With r²SCAN+rVV10, we obtain for the ligand transfer F* + HCOOH → HCOO* + HF, which hands HCOO to a top Al atom (originally bonded to 6 F) on alpha-AlF3 (01-12), 6-fold coordinated site (periodic surface cell, 1.92 nm² in area) a O-Al distance in the product between the atoms that were meant to bond of 3.29 Å.